Calculated properties

1. (H3O)(H2)Cl·2H2O (Cc): r2SCAN+rVV10 electron mass (at 21° from [101]) 0.89 m_e, electron mass (along b) 1.2 m_e, electron mass (at 2° from [10−1]) 1.3 m_e